Calculated properties

A C atom (in C12H31AlN3; bonded to 3 H and C; 1.8 Å above the adsorbate-free surface's top heavy atom; one of 3 alike) of reacted Al(NEt2)3 (turned into C12H31AlN3 (with H from the slab, on O)) on α-cristobalite SiO2 (101) with silanol number αOH = 4.9 nm⁻² (single silanols) (0.61 nm⁻² coverage) was studied in PBEsol ΔSCF on r2SCAN+rVV10 geometries (remark: its lab check passed, but had no case like this; other products may be lower), where its core-level C 1s binding energy (from the vacuum level of the adsorbate-free surface, calibrated to one measured line) equals 290.65 eV.